First-principles data

Formula; Symmetry; Theory; Density of states within about 0.4 eV of the Fermi energy [states/eV per atom]
Sr-Ir-Cu-Zn compound SrIrCuZn; R3m, No. 160; DFT (r2SCAN); 0.436